DFT results

1. β-Si3N4(0001) termination carrying 6.0 NH2 + 6.0 NH per nm², Si atom (in I3Si; bonded to 3 I, and to N of the surface) of the adsorbed product of the step N-H* + SiI4 → N-SiI3* + HI, surface coverage 0.67 nm⁻²: HSE06 ΔSCF on r2SCAN+rVV10 geometries (remark: its lab check passed, but had no case like this; the product may have lower forms) binding energy Eb of the silicon 2p3/2 level with respect to the vacuum level of the surface without adsorbates (calibrated to one measured line) 106.77 eV, Si 2p3/2 chemical shift referenced to the substrate's own Si 2p3/2 line 2.09 eV